First-principles data

Crystal, Case, Functional, Remark, Result
wurtzite GaN containing 4.17 at.% erbium relative to total cations, "no applied stress, one SQS realization with cell contents Ga46Er2N48", HSE06 on r2SCAN+rVV10 geometries, this method missed its lab check; 4f levels left out, calculated band gap (counting any defect levels) 3.27 eV
Co(0001) (clean surface), "tetrakis(dimethylamido)titanium adsorbed, surface cell area 0.84 nm², p = 10 Pa", transition-state theory on rev-vdW-DF2//r2SCAN+rVV10, this method missed its lab check on desorption; crowded by its periodic images, "log10 of the equilibrium fractional coverage by the intact molecule, ignoring reactions (250 °C) -1.8"
gas-phase reaction MoO2Br2 + Si(OH)(NH2)3 → MoO2(OSi(NH2)3)Br + HBr, second reactant: a molecular model of a silanol on nitride; surface modeled: silicon nitride, ωB97X-D3(BJ), -, Mo-Br distance (reacting bond in the first reactant) 2.38 Å; Mo-Br Mayer bond order (reacting bond in the first reactant) 1.03; Hirshfeld charge on the Mo in the first reactant 0.83 e; H-O distance (reacting bond in the second reactant) 0.96 Å; H-O Mayer bond order (reacting bond in the second reactant) 0.94
otherwise H-terminated Si(001)-(2×1), "reaction Si2H5* + H* → SiH2* + SiH4(g) (elimination from an adsorbed fragment; the group's SiH3 leaves with the other site's H) at neighbouring atoms of two dimers in one row (Si-Si2H5 and Si-H), surface cell area 2.36 nm²", rev-vdW-DF2//r2SCAN+rVV10, not checked against measurements, "reaction energy (to the separated products) 1.15 eV; reaction energy (to the adsorbed products, before desorption) 0.91 eV; desorption energy of the gaseous product 0.24 eV"